According to HSE06 on r2SCAN geometries, InSb (F-43m) with Ge replacing 3.12% of the In atoms (4.5×10²⁰ cm⁻³) (regular array of uncharged dopant atoms, r2SCAN+rVV10-optimized cell of the undoped host, spin-orbit effects omitted) (remark: this method missed its lab check) has an optical bandgap increase with E_F raised rigidly in the undoped host bands to give the same electron count of 1.046 eV, an optical effective mass for the same electron doping modeled by a rigid Fermi-level shift in the undoped host of 0.177 m_0 and an unscreened plasma frequency ħω_p (rigid-band model of the undoped host, same electron density) of 1.87 eV. According to r²SCAN, Si_Ga at the Ga core of the vacancy-type Frank partial dislocation in GaAs (gallium(III) arsenide) (space group F-43m, No. 216) (b = 1/3⟨111⟩, ξ = ⟨110⟩, SF plane (111), best core geometry from the search, supercell length 16.0 Å per defect along the line) (remark: this method missed its lab check in Si; includes the potential of a charged line, which depends on the cell) has a binding energy to the dislocation (positive = attractive) at a Fermi level 0.09 eV above the VBM of 0.54 eV and a binding energy to the dislocation (positive = attractive) at a Fermi level 0.85 eV above the VBM of 0.93 eV. At the r2SCAN ΔSCF on HSE06 geometries level, an O atom (bonded to 3 Hf at 2.14 to 2.24 Å and 1 In at 2.29 Å; 0.5 Å into the amorphous HfO2 from the interface) in a stack of a-HfO2/a-In3GaZn2O8 stack (remark: atoms' shifts narrowly missed their lab check; one small model of the interface) shows an O 1s BE shift (reference: mean peak position inside the amorphous HfO2 film) of 0.54 eV. At the rev-vdW-DF2 on r2SCAN+rVV10 geometries level, the reaction Si-O + NH3 → Si-NH2 + H-O of one molecule with one Si-O bond in glassy SiO2 of low density (one typical bond, r = 1.63 Å, θ(Si–O–Si) = 127°, nearest neighbors of attacked Si: 4 O, of leaving O: 2 Si) (remark: barely checked against measurements; the glass is a bond-switching model; probably about 0.2 eV too low, to judge by coupled cluster on molecules) shows a reaction barrier measured from the free molecule and the empty glass of 1.93 eV.